Computed values

crystal; space group; system; method; remark; N(E) within ~0.4 eV of EF [states/eV per atom]
monoclinic Hf₂ZrCN₂; No. 12; H_N center, 1 out of 10; r²SCAN; -; 0.270
orthorhombic rubidium iron telluride (RbFe₂Te₃); No. 20; -; r²SCAN; doubtful: the cells may differ in a second way, such as a distortion that only some of them made, so their differences needn't come from the stated change; 0.511
Ba3In2Sn3; Cmcm; -; r²SCAN; -; 0.343
triclinic hafnium zirconium carbide (Hf₂ZrC₃); No. 2; W_Zr center, 1 out of 4; HSE; -; 0.140
monoclinic tantalum cobalt telluride (TaCoTe₂); No. 14; -; HSE06+D3(BJ); -; 0.252
hexagonal intermetallic ZrIrSn; No. 190; Mn_Ir center (10-fold site), 1 out of 12; HSE; -; 0.286
orthorhombic intermetallic La₂Ag₄ZnAl₃; No. 21; Si_Al center (4-fold site), 1 out of 9; r²SCAN; -; 0.584
hexagonal palladium indium antimonide (Pd₆InSb); No. 187; -; HSEsol; -; 0.293
monoclinic intermetallic SrCa₄Ag₂; No. 11; neutral V_Ag center (next to 6 Ca and 3 Sr), supercell of 28 atoms; r²SCAN; -; 0.852
rhombohedral intermetallic Rh₃Ga₂Al₂; No. 166; -; r²SCAN+SOC; -; 0.395
orthorhombic lanthanum platinum palladium germanide (La₃Pt₂Pd₂Ge₄); No. 71; neutral Pt_Ge center (3-fold site), supercell of 33 atoms; r²SCAN; -; 0.608
monoclinic TaMo₃Ge₇Si; No. 6; -; r²SCAN; -; 0.224
hexagonal intermetallic Ti₂PtPdIn₂; No. 187; Pb_In center (next to 3 Pd, 2 Pt and 6 Ti), 1 out of 12; HSE; -; 0.512
hexagonal intermetallic Cu₃Zn; No. 194; Al_Zn center, 1 out of 6; BEEF-vdW; doubtful; 0.263
tetragonal intermetallic Mg₃Sc₂Au₂Zn; No. 115; -; r²SCAN+SOC; -; 0.451
Zr3In; I4/mmm; Ta substituting for Zr (site 1 of 2), 1 in 27; r²SCAN; -; 0.894